Computed values

## Bi₄Te₃Se₃ [#8], hole carriers
HSE06 with spin–orbit coupling results
Seebeck coefficient at 600 K (doping 1e+18 per cm³): 17 μV/K
Seebeck coefficient at 600 K (doping 1e+19 per cm³): 249 μV/K
Seebeck coefficient at 600 K (doping 1e+20 per cm³): 199 μV/K
Seebeck coefficient at 600 K (doping 1e+21 per cm³): 47 μV/K

## DyPt₃B [#99], hole carriers
r²SCAN with spin–orbit coupling results
remark: The undoped crystal's own electrons and holes change the coefficient by 10 μV/K or more up to 10²¹ per cm³ at 300 K, up to 10²¹ at 600 K and up to 10²¹ at 900 K, and the second set's often at heavier doping and lower temperature too. Those values, of which some even have their sign reversed, hang on the overlap, and on giving electrons and holes the same relaxation time. r2SCAN can close a real gap. In the DFT code and without spin-orbit coupling, HSE06 gives these bands no gap
Seebeck coefficient at 600 K (doping 1e+18 per cm³): -1 μV/K
Seebeck coefficient at 600 K (doping 1e+19 per cm³): -1 μV/K
Seebeck coefficient at 600 K (doping 1e+20 per cm³): 0 μV/K
Seebeck coefficient at 600 K (doping 1e+21 per cm³): 4 μV/K

## Zr2Ni2GaBi [I-42d], holes
r²SCAN with spin–orbit coupling results
remark: The undoped crystal's own electrons and holes change the coefficient by 10 μV/K or more up to 10¹⁹ per cm³ at 600 K and up to 10²⁰ at 900 K, and the second set's often at heavier doping and lower temperature too. Those values, of which some even have their sign reversed, hang on the gap, and on giving electrons and holes the same relaxation time. HSE06 gives these bands a gap of 0.60 eV
Seebeck coefficient at 600 K (doping 1e+18 per cm³): 244 μV/K
Seebeck coefficient at 600 K (doping 1e+19 per cm³): 521 μV/K
Seebeck coefficient at 600 K (doping 1e+20 per cm³): 335 μV/K
Seebeck coefficient at 600 K (doping 1e+21 per cm³): 148 μV/K

## Na₂BO₂(OH) [#62], mobile electrons
r²SCAN with spin–orbit coupling results
Seebeck coefficient at 600 K (doping 1e+18 per cm³): -500 μV/K
Seebeck coefficient at 600 K (doping 1e+19 per cm³): -304 μV/K
Seebeck coefficient at 600 K (doping 1e+20 per cm³): -129 μV/K

## 3R-tantalum carbosulfide [#166], mobile electrons
r²SCAN with spin–orbit coupling results
remark: The undoped crystal's own electrons and holes change the coefficient by 10 μV/K or more up to 10²¹ per cm³ at 300 K, up to 10²¹ at 600 K and up to 10²¹ at 900 K, and the second set's often at heavier doping and lower temperature too. Those values hang on the overlap, and on giving electrons and holes the same relaxation time. r2SCAN can close a real gap
Seebeck coefficient at 600 K (doping 1e+18 per cm³): -18 μV/K
Seebeck coefficient at 600 K (doping 1e+19 per cm³): -18 μV/K
Seebeck coefficient at 600 K (doping 1e+20 per cm³): -18 μV/K
Seebeck coefficient at 600 K (doping 1e+21 per cm³): -15 μV/K

## C8H10CdK2N2 [C2/c], holes
HSE06 with spin–orbit coupling results
Seebeck coefficient at 600 K (doping 1e+18 per cm³): 711 μV/K
Seebeck coefficient at 600 K (doping 1e+19 per cm³): 512 μV/K
Seebeck coefficient at 600 K (doping 1e+20 per cm³): 313 μV/K
Seebeck coefficient at 600 K (doping 1e+21 per cm³): 109 μV/K

## ZnPSeS₂ [#12], hole carriers
r²SCAN with spin–orbit coupling results
Seebeck coefficient at 600 K (doping 1e+18 per cm³): 659 μV/K
Seebeck coefficient at 600 K (doping 1e+19 per cm³): 460 μV/K
Seebeck coefficient at 600 K (doping 1e+20 per cm³): 265 μV/K
Seebeck coefficient at 600 K (doping 1e+21 per cm³): 91 μV/K

## K2NiF4-type Rb₂MgF₄ [#139], hole carriers
HSE06 with spin–orbit coupling results
remark: The holes are so heavy that they may hop rather than move in bands, which the calculation assumes
Seebeck coefficient at 600 K (doping 1e+18 per cm³): 920 μV/K
Seebeck coefficient at 600 K (doping 1e+19 per cm³): 722 μV/K
Seebeck coefficient at 600 K (doping 1e+20 per cm³): 524 μV/K
Seebeck coefficient at 600 K (doping 1e+21 per cm³): 326 μV/K

## Mg₂TiGeN₄ [#31], mobile electrons
HSE06 with spin–orbit coupling results
Seebeck coefficient at 600 K (doping 1e+18 per cm³): -631 μV/K
Seebeck coefficient at 600 K (doping 1e+19 per cm³): -433 μV/K
Seebeck coefficient at 600 K (doping 1e+20 per cm³): -240 μV/K
Seebeck coefficient at 600 K (doping 1e+21 per cm³): -90 μV/K

## Ba₅TeS₄ [#12], hole carriers
HSE06 with spin–orbit coupling results
Seebeck coefficient at 600 K (doping 1e+18 per cm³): 621 μV/K
Seebeck coefficient at 600 K (doping 1e+19 per cm³): 424 μV/K
Seebeck coefficient at 600 K (doping 1e+20 per cm³): 232 μV/K
Seebeck coefficient at 600 K (doping 1e+21 per cm³): 58 μV/K

## CuPSe₄ [#15], hole carriers
r²SCAN with spin–orbit coupling results
remark: The undoped crystal's own electrons and holes change the coefficient by 10 μV/K or more up to 10¹⁸ per cm³ at 600 K and up to 10²⁰ at 900 K, and the second set's often at heavier doping and lower temperature too. Those values, of which some even have their sign reversed, hang on the gap, and on giving electrons and holes the same relaxation time. r2SCAN usually makes a gap too narrow. HSE06 gives these bands a gap of 1.24 eV
Seebeck coefficient at 600 K (doping 1e+18 per cm³): 308 μV/K
Seebeck coefficient at 600 K (doping 1e+19 per cm³): 547 μV/K
Seebeck coefficient at 600 K (doping 1e+20 per cm³): 358 μV/K
Seebeck coefficient at 600 K (doping 1e+21 per cm³): 167 μV/K

## N₂H₉InP₂O₈ [#43], hole carriers
HSE06 with spin–orbit coupling results
remark: The holes are so heavy that they may hop rather than move in bands, which the calculation assumes
Seebeck coefficient at 600 K (doping 1e+18 per cm³): 816 μV/K
Seebeck coefficient at 600 K (doping 1e+19 per cm³): 618 μV/K
Seebeck coefficient at 600 K (doping 1e+20 per cm³): 419 μV/K
Seebeck coefficient at 600 K (doping 1e+21 per cm³): 217 μV/K